First-principles data

* HfCu2MgTe4 (space group I-42m): r2SCAN+D3(BJ) volume 29.3 Å³/atom
* Ga2AlAg3O6 (space group C2/m), under uniaxial strain of +2% in the [001] direction: MS1 strain energy 3.177 meV per atom, uniaxial stress (tension positive) 4.264 GPa
* CuAu-ordered InCuS2 (space group P-4m2): DFT (PBEsol) lowest zone-centre optic mode frequency (negative when imaginary) 65.28 cm-1, κ_l,avg (300 K) 13.04 W/(m K), κ_L perpendicular to c at room temperature 14.07 W/(m K), phonon thermal conductivity along the c-axis at room temperature 10.96 W/(m K), mean phonon thermal conductivity κ_ph at room temperature, excluding phonon-isotope scattering 13.13 W/(m K); vs lab value: InCuS2 (chalcopyrite, I-42d): thermal conductivity 0.037 W/(cm K)
* YVO4 (space group I41/amd): vdW-DF-cx lowest zone-centre optic mode frequency (negative when imaginary) 79.19 cm-1
* HfZnO3 (space group R3c): HSE06 hybrid DFT volume 11.6 Å³/atom
* In3Au2CuNi3Pd3 (space group P-1): r2SCAN meta-GGA (remark: doubtful: the average over energy may be far from the value at the Fermi level itself, and can even change the other way) electronic DOS in a window of about ±0.4 eV centered on the Fermi energy 0.389 states/eV per atom
* CdHgZn2S4 (space group Cm), -0.75% uniaxial strain along [010]: AM05 computed bandgap energy 0.93 eV
* CrGe2 (space group P6222): LAK volume 14.0 Å³/atom